DFT results

crystal, functional, d(C–C) at the saddle point for the bond being cleaved [Å], "imaginary frequency of the transition state (magnitude, rigid slab) [cm^-1]", net Bader charge on the adsorbate in the activated complex [e], ZPE difference between transition state and initial state [eV]
CCO(a) → CO(a) + C(a) on the molybdenum (110) surface, rev-vdW-DF2, 1.78, 389, -1.27, -0.04
elementary step CHCHCHC* → CHCHC* + CH* on the Ru/Si-terminated (110) surface of RuSi in the CsCl structure type, rev-vdW-DF2, 2.14, 228, -2.26, -0.10
step with initial state cyclo[C(C)CCC(C)CHCH]* and final state CCCHCHC(C)CC* on Ru (10-15), rev-vdW-DF2, 1.91, 340, -1.76, -0.04
reaction CHCHCH* → C2H2* + CH* on Si-terminated IrSi(011) (axes b < a < c), rev-vdW-DF2, 2.01, 319, -1.56, -0.09